Computed values

According to DD-r2SCAN, the Si-vacancy pair (Si(Al)–Vac(La)) in rhombohedral lanthanum aluminate (R-3c, #167) (in its lowest form at each charge) (remark: its two charges lie on unlike sites or axes; not checked against measurements) has a charge-state transition level (-/2-) referenced to the VBM of 1.13 eV.
At the DD-r2SCAN level, N on O's site next to interstitial H in alpha-quartz SiO2 (P3221) (net spin 1 μB at charge +1 and 0 μB at charge 0) shows a charge-state transition level (+/0) referenced to the VBM of 2.96 eV and a charge-state transition level (+/0) under the CBM of 7.62 eV.
At the hybrid DFT (HSE06) level, substitutional Li on the Mo site (Li(Mo)) in 2H-molybdenum ditelluride (remark: a charge may not be stable) shows a charge-state transition level (-/2-) referenced to the VBM of 0.91 eV, a charge-state transition level (-/2-) under the CBM of 0.30 eV, a charge-state transition level (2-/3-) referenced to the VBM of 1.06 eV and a charge-state transition level (2-/3-) under the CBM of 0.14 eV.
At the DD-RSH-CAM level, substitutional Cd on the Ta site (Cd(Ta)) in Ta3N5 (tantalum(V) nitride) (Cmcm, #63) (on the 8f site with 6 N neighbours at a mean 2.09 Å) shows a charge-state transition level (3+/+) referenced to the VBM of 1.07 eV, a charge-state transition level (3+/+) under the CBM of 1.24 eV, a charge-state transition level (+/0) referenced to the VBM of 1.25 eV and a charge-state transition level (+/0) under the CBM of 1.06 eV.